Simulation summary

compound, symmetry, method, volume [Å³/atom]
neodymium iron aluminum oxide Nd2FeAlO6, "P2_1/c, monoclinic", r2SCAN+U, 11.3